tetragonal Zn4MoTi5 (#123), neutral zinc antisite on the titanium site (site 2 of 3), relative to the pure elements, supercell of 40 atoms / PET-OMat-S (machine-learned potential) / formation enthalpy 0.27 eV